Calculated properties

Formula  Symmetry  System  Method  Result  experiment
ZrCu2P2  P-3m1  ε_[0001] = +4.5%, uniaxial  r2SCAN meta-GGA  a 3.760 Å; lattice parameter c 6.435 Å; ρ 5.906 g/cm3; average distance from each atom to its closest neighbor 2.379 Å; minimum first-shell coordination distance d_min of P 2.298 Å; longest P bond length in the first coordination shell 2.704 Å  -
InSbS3  Cmc21  -2.4% uniaxial strain along [010]  r2SCAN+D3(BJ)  a 3.803 Å; lattice constant b 18.56 Å; lattice parameter c 6.587 Å; ρ 4.753 g/cm3; average distance from each atom to its closest neighbor 2.584 Å; minimum first-shell coordination distance d_min of S 2.546 Å  -
Ru3MoTi4  P4/mmm  -  DFT (PBEsol)  a 3.055 Å; lattice parameter c 12.36 Å; ρ 8.503 g/cm3; average distance from each atom to its closest neighbor 2.647 Å  -
rhombohedral beta-CuCNS  -  -  r2SCAN meta-GGA  a 3.788 Å; lattice parameter c 16.38 Å; ρ 2.978 g/cm3; average distance from each atom to its closest neighbor 1.469 Å  a = 3.856, c = 16.453 Å (β, 3R, single crystal, X-ray diffraction); CuCNS (phase not stated): density = 2843 kg/m³ (298 K)